slab model of the antipolar orthorhombic Pbca ZrO2 (010) surface (free-standing, 4 cation layers), indexed on a 10.1 × 5.3 × 5.1 Å cell, bare
functional: LDA on r²SCAN+rVV10 geometries
remark: not checked against measurements; it may have no barrier to the lower form; only metastable
surface energy (mean of both faces): 1.76 J/m²
energy relative to the bulk monoclinic (P21/c) phase: 730.7 meV per cation
magnitude of the difference between its faces' vacuum levels: 0.00 eV